theta-Al₂O₃, (100)-oriented surface, t_film = 11.6 Å by HSE06@PBE → electron affinity 1.97 eV [measured: Al2O3 (phase not stated): electron affinity 1.92 eV]
Hg₂ZnTeS₂ (Imm2, #44) by PET-OMat-S+D3(BJ) (machine-learned potential) → energy of formation -0.32 eV per atom
BAlAsSb (R3m, #160), (11-20)-oriented surface, t_film = 5.8 Å by GGA-PBEsol → work function 4.98 eV
WReO₆ (P4/mmm, #123), vanadium substituting for W, 1 in every 4 substituted by r²SCAN (remark: doubtful: it includes the strain energy of another functional's geometry) → substitution energy 0.80 eV